crystal, symmetry, system, method, remark, result
Pb2HfZrO6, I4mm, -2% biaxial strain in the (110) plane, r²SCAN, -, strain along the (110) plane normal 1.321 %
CuPt-ordered InGaSb2, R3m, -, PBEsol, -, mean atomic volume 31.6 Å³/atom
TaNbW2, F-43m, at 12 GPa, PET-OMAD-S (machine-learned potential), without LO-TO splitting, highest optical phonon frequency at Γ 247 1/cm
Bi2MnFeO6, R3, -, vdW-DF-cx, -, magnetic moment 0.70 μB per atom
NbW3, P2/m, -, SevenNet-0 (machine-learned potential), -, VRH shear modulus G 40.60 GPa; Young's modulus E in the Hill approximation 116.2 GPa; polycrystalline Poisson's ratio ν (Hill average) 0.431; polycrystalline longitudinal sound velocity 4.554 km s⁻¹; transverse sound velocity v_t of the polycrystalline aggregate 1.588 km s⁻¹; Debye temperature derived from elastic moduli 210.6 K
PbCd2SeTe2, Imm2, -, PBEsol, -, mean atomic volume 35.7 Å³/atom
Cd2SeTe, P3m1, -3% biaxial strain in the (0001) plane, PBE, -, strain energy per atom 14.02 meV per atom; mean in-plane stress σ_∥ (positive = tensile) -2.280 GPa
Ba2HfZrO6, P4/mmm, "-2.4% biaxial strain in the (110) plane, other dimensions held", HSE06@PBE, -, calculated bandgap 5.19 eV